An O atom (bonded to 2 In and 1 Ga; 3.13 Å from the defect) at interstitial H (charge -1; as a hydroxyl; nearest metals In at 2.6 Å, Ga at 2.8 Å, Ga at 2.8 Å, In at 2.9 Å and Ga at 3.0 Å) in In-Ga-O in the amorphous phase (In:Ga at. ratio 3:1) was studied in r²SCAN (remark: such values missed their lab check; a learned potential made the glass; it may ionize in a larger cell; metals trap two of the electrons, and in HSE06 such forms are almost never as stable as charge +1), where its ¹⁷O NMR quadrupolar coupling parameter C_Q equals 4.53 MHz and its quadrupolar asymmetry equals 0.49.